Computed values

Crystal & Space group & Case & Theory & Remark & Result \\
\hline
ordered In₀.₂₅Al₀.₇₅P & P-43m, no. 215 & B_Al, ordered alloy & r2SCAN & - & QTAIM charge of the B atom with the defect in the 0 charge state 0.56 e \\
Zn4SeS3 & P-43m & B on S's site, an ordered alloy & r2SCAN & this charge state isn't settled & QTAIM charge of the B atom with the defect in the +5 charge state 1.51 e; QTAIM charge of the B atom with the defect in the +3 charge state 0.72 e; QTAIM charge of the B atom with the defect in the 0 charge state -0.53 e; QTAIM charge of the B atom with the defect in the -1 charge state -0.66 e; QTAIM charge of the B atom with the defect in the -2 charge state -0.70 e \\